DFT results

| Formula | Method | Remark | Result |
|---|---|---|---|
| Si/Si0.6875Ge0.3125 on Si0.75Ge0.25(001) | HSE06 + spin-orbit coupling | - | conduction band offset Ec(Si₀.₆₈₇₅Ge₀.₃₁₂₅) − Ec(Si) 0.252 eV; valence band offset Ev(Si) − Ev(Si₀.₆₈₇₅Ge₀.₃₁₂₅) -0.204 eV; theoretical band gap Eg of Si 0.961 eV; theoretical band gap Eg of Si₀.₆₈₇₅Ge₀.₃₁₂₅ 1.01 eV |
| trigonal GeO₂(101̄0)/GaPO₄(101̄0) heterostructure, lattice match 2 | r²SCAN+rVV10 with HSE06 band edges | - | valence band offset Ev(GeO₂) − Ev(GaPO₄) 1.08 eV; conduction band offset Ec(GeO₂) − Ec(GaPO₄) -0.203 eV |
| Fm-3m ThP(100) on Fd-3m Ge(100) | r²SCAN+rVV10 | - | shortest interfacial contact distance 3.22 Å; interface dipole barrier -1.81 eV |
| Ga0.625In0.375As/Al0.625In0.375P on a (001) Ga0.625In0.375As substrate | HSE06 + spin-orbit coupling | - | conduction band offset Ec(In₀.₃₇₅Al₀.₆₂₅P) − Ec(In₀.₃₇₅Ga₀.₆₂₅As) 0.478 eV; valence band offset Ev(In₀.₃₇₅Ga₀.₆₂₅As) − Ev(In₀.₃₇₅Al₀.₆₂₅P) 0.613 eV; theoretical band gap Eg of Ga0.625In0.375As 0.743 eV; theoretical band gap Eg of Al0.625In0.375P 1.83 eV |
| P63/mmc Mg(0001) on Fm-3m CaS(100) | r²SCAN+rVV10 | this method failed a lab check: work of separation | ideal work of separation 0.445 J/m² |
| K₂PdCl₆(111)/Ge(111) stack | r²SCAN+rVV10 | - | ideal work of separation 1.06 J/m²; shortest interfacial contact distance 2.28 Å; interface dipole barrier 1.28 eV |
| Ga₀.₅In₀.₅Sb/AlSb on a (001) In₀.₂₅Al₀.₇₅Sb substrate | HSE06 + spin-orbit coupling | - | conduction band offset Ec(AlSb) − Ec(In₀.₅Ga₀.₅Sb) 0.644 eV; valence band offset Ev(In₀.₅Ga₀.₅Sb) − Ev(AlSb) 0.456 eV; theoretical band gap Eg of Ga0.5In0.5Sb 0.271 eV; theoretical band gap Eg of AlSb 1.37 eV |
| Rh(001)/MoN-terminated δ-MoN-type MoN(112̄0) | r²SCAN+rVV10 | - | ideal work of separation 4.34 J/m²; adhesion energy Wad (capped at twice the metal's surface energy) 4.34 J/m²; wetting angle 65.8 deg; film–substrate separation 1.91 Å |